Sr(AsF6)F [P-1], (010) surface, ending in F over F; r2SCAN; surface energy: 0.27 J/m2
(110) intermetallic YMg4Cu surface [Cmmm], top layer half a layer of Mg, then Mg and Mg; r2SCAN; surface energy: 0.87 J/m2
(001) BaCa2Ge3O9 surface [P-1], top layer O, then 2 O; r2SCAN; surface energy: 0.42 J/m2
sodium gallium sulfide (Na3GaS3) [P21/c], (100) facet, top layer S, then Na; r2SCAN; surface energy: 0.36 J/m2
(101) Sr2Pb2EuCu3O8 surface [P4/mmm], top layer half a layer of Eu, then PbO; r2SCAN; surface energy: 0.92 J/m2
Pr2Zn6Ge3 [P-62m], (10-10) surface, ending in Ge over Pr; r2SCAN; surface energy: 1.13 J/m2
BaCu2F8 [C2], (20-1) surface, ending in F over F and Cu; r2SCAN; surface energy: 0.26 J/m2
MAB phase Mn2AlB2 [Cmmm], (001) surface, ending in half a plane of Mn over AlB2; r2SCAN; surface energy: 2.43 J/m2
(111) cubic Laves phase LaAl2 surface, top layer half a layer of Al, then La; r2SCAN; surface energy: 1.15 J/m2
zirconium aluminum carbide (Zr2Al4C5) [R-3m], (0001) facet, top layer Al, then C; r2SCAN; surface energy: 1.19 J/m2
(001) C8H16FeN4Na2O4S2 surface [P21/c], top layer 2 H (out of CH2), then C (out of CH2), H, H, HN, H, H, CO, C, S, HO, N, C, Na2Fe, C, N, HO, S, C, CO, H, H, HN, H, H, CH2, CH2 and H; r²SCAN+rVV10; surface energy: 0.21 J/m2
lanthanum zirconium oxide (La4Zr3O12) [P-1], (010) facet, top layer O, then ZrO; r2SCAN; surface energy: 0.97 J/m2
(001) V2P4S13 surface [P-1], top layer P, then S and 2 S; r²SCAN+rVV10; surface energy: 0.40 J/m2
scandium hafnium aluminum carbide (Sc2HfAlC) [P4/mmm], (101) facet, top layer half a layer of ScHf, then ScAlC; r2SCAN; surface energy: 2.33 J/m2
(114) intermetallic SrCa15 surface [P4/mmm], top layer SrCa15, then SrCa15; r2SCAN; surface energy: 0.50 J/m2
(0001) intermetallic ZrCuGa surface [P63/mmc], top layer half a layer of Zr, then CuGa; r2SCAN; surface energy: 1.88 J/m2